Simulation summary

At the DFT (r2SCAN) level, Ba3CaO4 (Pm-3m) (remark: doubtful: two programs disagree under PBEsol) shows a mixing energy relative to BaO and CaO in the Fm$\bar{3}$m structure of 128.6 meV per atom.
According to DFT-LDA, BaCa3O4 (Pm-3m) (remark: doubtful: it includes the strain energy of another functional's geometry) has a mixing energy relative to BaO and CaO in the Fm$\bar{3}$m structure of 196.1 meV per atom.